According to PBEsol (partly with r2SCAN force constants) + T-matrix and Boltzmann transport, Te replacing C in 4H-silicon carbide (4H polytype, quasi-cubic (k) C site, charge +2, no free-carrier scattering, 1e20 defects/cm³) (remark: the same calculation in r2SCAN missed its lab check on dopants that give free carriers; the defect's scattering is probably a little low; from a small supercell, whose images affect the defect strongly) has a lattice thermal conductivity at 300 K (perpendicular to c) of 137 W/(m K) and a lattice thermal conductivity at 300 K (along c) of 122 W/(m K).
At the PBEsol (partly with r2SCAN force constants) + T-matrix and Boltzmann transport level, Na replacing Al in wurtzite aluminum nitride (charge -2, no free-carrier scattering, 1e20 defects/cm³, averaged over directions) (remark: the same calculation in r2SCAN missed its lab check on dopants that give free carriers) shows a lattice thermal conductivity at 300 K (with only the defect's mass change) of 308 W/(m K).